First-principles data

Nb2W3 [Fmmm, orthorhombic], -1.5% isotropic strain within the (001) plane by PET-MAD-S 1.6 (machine-learned potential) -> V/N 16.4 Å³ per atom
SrCoNO2 [P4/mmm], +2.4% uniaxial strain along [110] by DFT-PBEsol -> lattice constant a 4.031 Å, unit cell dimension c 3.425 Å, volumetric mass density 5.749 g/cm³, mean distance to the closest neighbouring atom 2.020 Å, shortest Co nearest-neighbour distance 1.712 Å, first-shell Co bond distance (max.) 1.712 Å
InGaSSe [P3m1] by r²SCAN+rVV10 (remark: doubtful: it includes the strain energy of another functional's geometry) -> E_f -0.69 eV atom⁻¹
IrRu3O8 [Cmmm, orthorhombic] by GFN1-xTB (tight binding) -> V/N 10.8 Å³ per atom
Tl3AsS3 [R3m, rhombohedral] by DFT-PBEsol -> conduction-band effective mass 0.31 m_0
Ba2CoGa3 [Fmmm] by DFT-PBE -> V/N 27.7 Å³ per atom
PbTaCSn [P3m1, trigonal] by PET-OMat-S (machine-learned potential) (remark: doubtful: it includes the strain energy of another functional's geometry) -> E_f 0.56 eV atom⁻¹
ordered Cd0.125Zn0.875O [Amm2, orthorhombic] by MACE-MPA-0 (machine-learned potential) -> E_f -1.50 eV atom⁻¹